Calculated properties

We ran SevenNet-0 (machine-learned potential) on Pt3Cd3AlAs [Pmm2] (remark: without LO-TO splitting) and found that its highest optical phonon frequency at Γ is 260 cm^-1. We ran PBE on InCsOS [Pmm2] (at 3 GPa) and found that its computed minimum direct band gap is 0.661 eV.